Calculated properties

Calculations on Li$_4$Ce$_3$Se$_8$ in R$\bar{3}$m, rhombohedral with r2SCAN+rVV10 yield an electron density of states mass of 19 m_e, an effective density of conduction states at 300 K of 2.1e+21 per cm³, a distance to the next conduction band of 0.01 eV, a hole mass of 1.2 m_e, a hole density of states mass of 2.8 m_e and an effective density of valence states at 300 K of 1.2e+20 per cm³.